Simulation summary

compound, system, theory, remark, result
diamond cubic elemental silicon, "Cl(i)–C(Si), charge -1, Cs but nearly C3v symmetry, local vibrational mode: the highest of 3", r2SCAN, -, "harm. freq. 725 cm^-1; harmonic vibrational frequency (64-site supercell, single k-point) 715 cm^-1; ω_harm (¹²C → ¹³C at the defect's C) 702 cm^-1"
wurtzite AlN with Sc on 41.7% of the cation sites, "(0001) film at -1% biaxial strain, one quasi-random Al28Sc20N48 cell, single domain", LDA, not checked against measurements; functionals disagree widely, piezoelectric constant e33 2.95 C/m2
amorphous SiO2 surface bearing 4.1 OH groups per nm², "reaction O-H* + MoO2Cl2 → O-MoO2Cl* + HCl at a full inhibitor layer of (3-aminopropyl)triethoxysilane (bound by APTES + H* → SiC7H18NO2* + C2H6O; 1.4 per nm²), less one molecule per cell,, 1.45 nm² surface unit cell, gas-phase pressure of 10 Pa", transition-state theory on rev-vdW-DF2//r2SCAN+rVV10, not checked against measurements; one patch of a glass that a learned potential made; the slab has a lower form; with estimated vibrations, "log10(r_net / s⁻¹) per site at 250 °C, competing reactions neglected -3.4; log10(r_net / s⁻¹) per site at 400 °C, competing reactions neglected -2.8; log10(r_net / s⁻¹) per site at 550 °C, competing reactions neglected -2.4"
interstitial molecular H2 in amorphous gallium zinc oxide (Ga:Zn = 1:5), "void-adjacent site average, EF = E_CBM, vs. H2(g)", HSE06 (relaxed in HSE06), a learned potential made the glass; not checked against measurements, energy of formation at charge 0 with H2 remaining intact 0.17 eV